Simulation summary

BaBrCaP [R-3m] / DD-r²SCANH / calculated E_g^dir 3.535 eV